Computed values

C<sub>i</sub>-H<sub>i</sub> in Si (charge -1, C1 symmetry, local vibrational mode: the highest of 6, mainly a stretch of C-H) was studied in r2SCAN, where its anharmonic fundamental wavenumber without mode coupling equals 2777 cm⁻¹, its anharmonic wavenumber of the first overtone equals 5395 cm⁻¹, its anharmonic v = 0 → 1 transition wavenumber on deuteration (H → D) equals 2066 cm⁻¹, its anharmonic isotopic frequency ratio ν_H/ν<sub>D</sub> equals 1.344 and its anharmonic frequency shift relative to the harmonic value equals -5.1 %. A surface Ru atom (bonded to 6 Al and 4 Ru, and to F of the adsorbate; level with the adsorbate-free surface's top heavy atom; one of 2 alike) beside reacted MoF6 (split into F5Mo (on Al and Ru) and F (on Al and Ru)) on bare RuAl (110) substrate (surface coverage 1.00 nm⁻²) was studied in r2SCAN ΔSCF on r2SCAN+rVV10 geometries (remark: its lab check passed, but had no case like this; its calibration, in a metal, may not carry over; other products may be lower), where its E<sub>B</sub>(Ru 3d5/2) (E<sub>F</sub> = 0, calibrated to one experimental line) equals 278.52 eV. Trimethylaluminium adsorbed on methylated amorphous SiO<sub>2</sub> with 2.8 × 10¹⁴ Si-CH<sub>3</sub>/cm² and 1.4 × 10¹⁴ OH/cm² (SiOCH model) (simulation cell cross-section 1.45 nm²) was studied in transition-state theory on rev-vdW-DF2//r2SCAN+rVV10 (remark: not checked against measurements; one patch of a glass that a learned potential made; the slab may have a lower form), where its Arrhenius activation energy for molecular desorption (250 °C) equals 0.75 eV, its common logarithm of k<sub>des</sub> in s⁻¹ for the molecularly adsorbed species leaving intact at 150 °C equals 9.0, its common logarithm of k<sub>des</sub> in s⁻¹ for the molecularly adsorbed species leaving intact at 250 °C equals 10.7, its common logarithm of k<sub>des</sub> in s⁻¹ for the molecularly adsorbed species leaving intact at 350 °C equals 11.8 and its common logarithm of k<sub>des</sub> in s⁻¹ for the molecularly adsorbed species leaving intact at 450 °C equals 12.6. Fe<sub>La</sub> in hexagonal La<sub>2</sub>O<sub>3</sub> (lowest-energy structure taken separately for each charge) was studied in HSE06 (remark: the supercell may bias an open shell's anisotropy; a charge isn't stable at this strain; not checked against measurements), where its strain-induced shift in formation energy under -2% in-plane biaxial strain on (001), q = +1, E<sub>F</sub> = E<sub>VBM</sub> equals -284 meV. the aqueous [Pb(HPO<sub>4</sub>)(H<sub>2</sub>O)<sub>3</sub>] complex (distorted pyramidal, with the ion at the apex, singlet, ligand bound by 1 phosphoryl O, protonated at phosphoryl O; ligand, in any protonation state: phosphate) was studied in B3LYP-D4/C-PCM with no outer waters, where its length of the O–H bond to the most positive H atom equals 0.972 Å, its E<sub>ZPE</sub> equals 266.2 kJ mol⁻¹ and its lead coordination number (CN) equals 4. Within r2SCAN+rVV10//rev-vdW-DF2, atomic N adsorbed on Ru(0001) precovered with 5.9 NH per nm² (1.02 nm² cell) (remark: the same calculation in rev-vdW-DF2 missed its lab check on clean surfaces) is found to have an energy of formation from NH<sub>3</sub>(g) and H<sub>2</sub>(g) of 0.21 eV and an adsorption energy penalty vs. the clean surface (positive = weaker binding) of 0.59 eV. a Si DB (SiO2≡Si•) near the SiO<sub>2</sub>/strained Si<sub>0.75</sub>Ge<sub>0.25</sub>(110) interface (Si<sub>0.75</sub>Ge<sub>0.25</sub> lattice-matched to Si) (1.4 Å into the amorphous SiO2 from interface 1, total charge -1, reaction: Si-H + H in a bond of the channel → bare Si + H2) was studied in HISS + transition-state theory with a kT/h prefactor (remark: one path at one site in one model; the bonds that change differ from those named; the products have a lower arrangement; the same calculation in HSE06 missed its lab check), where its common logarithm of the zero-point-corrected back-reaction rate in s⁻¹ at 125 °C equals 4.7 and its common logarithm of the zero-point-corrected back-reaction rate in s⁻¹ at 400 °C equals 8.3. Within r2SCAN+rVV10, tBuNH2 adsorbed on bare Ge(100), with buckled dimers (p(2×2)) (non-dissociative adsorption, θ = 0.78 nm⁻²) is found to have a Bader net charge on the adsorbed molecule or its fragments of 0.12 e and an adsorption-induced vacuum level shift of -1.00 eV. Within rev-vdW-DF2//r2SCAN+rVV10, the reaction Fe(acac)* + Cl* → Fe vacancy + FeCl(acac)(g) at a top Fe atom (originally bonded to 5 Cl) on (10-14) FeCl<sub>2</sub> (1.50 nm^2 surface supercell) (remark: not checked against measurements; includes a rearrangement of the surface; its electronic state is in doubt; the vacancy's form may be peculiar to r2SCAN+rVV10) is found to have a desorption energy of the volatile etch product of 1.00 eV. the gas-phase ion-pair formation e⁻ + BMe2(NH2) → BMe2⁺ + NH2⁻ + e⁻ was studied in PBE0-D3(BJ)//ωB97X-D3(BJ) (remark: not checked against measurements), where its reaction threshold energy from thermochemistry at 0 K equals 11.20 eV. Within HSE06, As<sub>Hf</sub> in m-HfO<sub>2</sub> (charge 0, spin 1/2, about C1 symmetry, nucleus: O with 1 As at 1.79 Å and 2 Hf at 2.13 to 2.18 Å, 1.79 Å from the atom with the most spin) (remark: this charge is never the stable one) is found to have an oxygen-17 hyperfine interaction tensor eigenvalue closest to zero of -12.0 MHz, an oxygen-17 hyperfine interaction tensor eigenvalue with the middle absolute value of -12.2 MHz, a ¹⁷O HFC principal value A<sub>ii</sub> (greatest in magnitude) of -60.2 MHz and a core contribution to the ¹⁷O Fermi contact term of 12.7 MHz. Within HSE06 on r2SCAN geometries, an In atom (bonded to 4 O; to 5 O without the defect; 3.05 Å from the defect) at interstitial H (charge -1; as a hydroxyl; nearest metals Ga at 2.4 Å, In at 2.5 Å, Ga at 2.6 Å, In at 2.6 Å and In at 2.7 Å) in amorphous InGaO_x (In/Ga = 2/1) (remark: such values missed their lab check, which had only other elements; a learned potential made the glass; metals trap two of the electrons, and in HSE06 such forms are almost never as stable as charge +1) is found to have an indium-115 quadrupolar coupling C_Q of -194 MHz. lone titanium adatom on suspended monolayer 1H-WS<sub>2</sub> with a tungsten monovacancy (relaxed adsorption geometry) was studied in r2SCAN+rVV10 (remark: this method missed its lab check), where its magnitude of z relative to the sheet midplane equals 0.00 Å. Within DD-PBE0, oxygen interstitial (O_i) in amorphous In-Ga oxide with In:Ga = 1:2 (site that forms a peroxide in charge state 0, with one O bonded to Ga at 2.00 Å and In at 2.27 Å and the other to Ga at 1.91 and 2.02 Å) (remark: a learned potential made the glass; not checked against measurements, and a related check on crystals missed; a single hole may be bound too weakly; one site in one model) is found to have a transition level ε(1-/0) measured down from the CBM of 1.55 eV, a transition level ε(2-/1-) measured down from the CBM of 1.67 eV, a transition level ε(1-/0) measured from the VBM of 2.51 eV and a transition level ε(2-/1-) measured from the VBM of 2.39 eV. ZrAu4 in Pnma (r2SCAN structure, axes b < a < c) was studied in PBEsol, where its G/A (ballistic) across (111) equals 0.383 ×10¹⁵ S/m². Within r2SCAN+rVV10, the reaction O-H* + MoO2Cl2 → O-MoO2Cl* + HCl at a full inhibitor layer of (dimethylamino)trimethylsilane (bound by SiMe3(NMe2) + H* → SiC3H9* + C2H7N; 3.0 per nm²), less one molecule per cell, on hydroxylated monoclinic ZrO2(-111), with 4.5 bridging OH per nm² (1.33 nm² cell) (remark: not checked against measurements) is found to have a reaction energy to the fully separated products, referenced to the separated reactants of -1.37 eV.